Compound	Space group	Case	Theory	Remark	Result
PuIr3B2	P6/mmm	+1.6% biaxial strain in the (0001) plane	LDA	-	mean density of states in a window of roughly ±0.2 eV centred on EF 1.188 states/eV per atom; spin polarisation near the Fermi level 91.33 %; highest spin magnetic moment among all atomic sites 4.812 μB
Zn₂HfZrN₄	P2/m, #10	-	PET-MAD-S 1.6 (machine-learned potential)	without LO-TO splitting	highest phonon wavenumber at q = 0 (without LO–TO splitting) 648 cm-1